With WC, we obtain for BiY2SbSe6 (#6) a calculated smallest valence-to-conduction band gap at the same k-point of 0.760 eV.

With HSE06, we obtain for CdPtH6 (R-3) a calculated smallest valence-to-conduction band gap at the same k-point of 3.519 eV, a G_Hill of 15.11 GPa, an aggregate Young's modulus Y (VRH) of 38.31 GPa, an elastic constant C11 of 51.62 GPa, an elastic constant C12 of 8.39 GPa and an elastic constant C13 of 13.70 GPa.